Cu2O3 in #65, Cd substituting for Cu (site 2 of 3), on 1 of 12 sublattice sites
functional: r²SCAN
density of electronic states g(E) within roughly 0.4 eV on either side of the Fermi level: 0.432 states/eV per atom
spin polarisation near the Fermi level: -17.68 %
net magnetic moment of the simulation cell (spin only): 5.279 Bohr magnetons
maximum local spin moment: 0.474 Bohr magnetons

Mn6Ge2P in #189, In substituting for Ge, on 1 of 6 sublattice sites
functional: r²SCAN
density of electronic states g(E) within roughly 0.4 eV on either side of the Fermi level: 0.506 states/eV per atom
spin polarisation near the Fermi level: -37.86 %
net magnetic moment of the simulation cell (spin only): 51.22 Bohr magnetons
maximum local spin moment: 3.284 Bohr magnetons